formula, space group, system, method, remark, result
(210) MgO surface, Fm-3m, "15.9 Å slab, relaxed in the 1×1 cell, cut between atomic planes 0.94 Å apart, with Mg and O outermost on both sides, for the O atom 1.03 Å below the outermost atom", DFT-r2SCAN, -, outward displacement from the bulk site -0.07 Å; lateral displacement from the bulk site 0.02 Å; Bader charge -1.66 e; shortest O-Mg distance 1.935 Å
InSb, F-43m, "(110) surface, 18.5 Å slab, relaxed in the 1×1 cell, cut between atomic planes 2.32 Å apart, with In and Sb outermost on both sides, for the outermost Sb atom", DFT-r2SCAN, -, outward displacement from the bulk site 0.28 Å; lateral displacement from the bulk site 0.21 Å; Bader charge -0.42 e; shortest Sb-In distance 2.818 Å
(111) RuAl surface, Pm-3m, "15.5 Å slab, relaxed in the 1×1 cell, cut between atomic planes 0.86 Å apart, with Ru outermost on one side and Al on the other, on the side cut with Al outermost, for the Al atom 1.57 Å below the outermost atom", DFT-r2SCAN, r2SCAN probably overstates the clean faces' magnetism, outward displacement from the bulk site -0.02 Å; lateral displacement from the bulk site 0.00 Å; Bader charge 1.95 e; shortest Al-Ru distance 2.557 Å; atomic magnetic moment 0.00 μB
NiSi2, -, "{100}-microfaceted close-packed step (A step) on the (111) surface, fluorite structure, unreconstructed, terrace ending in a whole Si-Ni-Si layer, one layer high, from the vicinal (335) surface with terraces 12.1 Å wide, lowest-energy edge termination in PBEsol at midway chemical potentials, whose least coordinated atom is Si with 5 neighbours, stoichiometric, mean over the Si atoms with 6 neighbours within 2.80 Å", DFT-PBEsol, -, outward displacement from the bulk site (normal to the vicinal surface) -0.11 Å; mean change in its bond lengths from the bulk -1.9 %